First-principles data

- famatinite (Cu3SbS4), at 8 GPa: DFT-PBE electronic density of states near the Fermi level (within about 0.2 eV) 0.182 states/eV per atom
- ScAl2N3 (No. 119), on the lattice of GaAl2N3: DFT-PBEsol conduction-band effective mass 0.45 mₑ